Computed values

Task: estimate the PET-OMat-S (machine-learned potential) result for In2AlGaNAs3 (Aem2).
Answer: mixing enthalpy with respect to Pmm2 In2Al2NAs3 and Pmm2 In2Ga2NAs3 0.890 meV per atom